DFT results

- cubic Ni2FeGa [Fm-3m], (211) face: r2SCAN meta-GGA surface energy σ 1.96 J/m2
- cubic Zn3SnO [Pm-3m]: r2SCAN+rVV10 crystal density 7.12 g/cc, decomposition energy (negative if stable) 497 meV atom⁻¹, cohesive energy 2.44 eV per atom, DOS at the Fermi level 0.33 per eV per atom